First-principles data

When tetragonal Co$_4$LiZnGe$_2$ (P4/mmm) is calculated with RPA@r2SCAN, the formation energy referenced to the P4/mmm phases of Co$_2$ZnGe and Co$_2$LiGe is -28.96 meV atom⁻¹.
When Co8LiZn3Ge4 (I4/mmm) is calculated with DFT-HSE06 (remark: doubtful: it includes the strain energy of another functional's geometry), the formation energy referenced to the P4/mmm phases of Co$_2$ZnGe and Co$_2$LiGe is -39.38 meV atom⁻¹.